Calculations on the (10-11) face of trigonal Be3MgGeN4 (P3m1) with r²SCAN (remark: may be polar) yield a surface formation energy of 1.38 J m⁻². Calculations on the (0001) face of trigonal W2HgSe4 (P-3m1) with r2SCAN+rVV10 yield a surface formation energy of 0.20 J m⁻². With r²SCAN, we obtain for the (110) face of tetragonal Au6Y2Ca (I4/mmm) a surface formation energy of 0.87 J m⁻². With r²SCAN, we obtain for the (302) face of cubic CdTe2 (Pa-3) a surface formation energy of 0.28 J m⁻². Calculations on the (01-15) surface of LuScPdB3C3Bi (R3) with r²SCAN yield a surface formation energy of 1.48 J m⁻². Calculations on the (10-11) surface of Co2AlRh3Se2S6 (R-3m) with r2SCAN+rVV10 yield a surface formation energy of 1.32 J m⁻². With r2SCAN+rVV10, we obtain for the (01-13) face of trigonal BiLa2NaSeS (P-3m1) a surface formation energy of 0.62 J m⁻². With r2SCAN+rVV10, we obtain for the (310) face of tetragonal In2BiTe4 (I4/m) (remark: may be polar) a surface formation energy of 0.35 J m⁻². Calculations on the (01-1) surface of (C2H6)(CH4)(HCl)2(PBrF2) (P1) with r2SCAN+rVV10 (remark: perhaps lowered by a distortion) yield a surface formation energy of 0.07 J m⁻². With r²SCAN, we obtain for the (110) face of tetragonal MnZnS2 (I-42d) a surface formation energy of 0.60 J m⁻². With r²SCAN, we obtain for the (001) face of tetragonal Mn2Si (P4/nmm) a surface formation energy of 1.32 J m⁻². With r2SCAN+rVV10, we obtain for the (100) face of tetragonal Bi2Sr4Te (I-42d) (another cut) a surface formation energy of 0.65 J m⁻².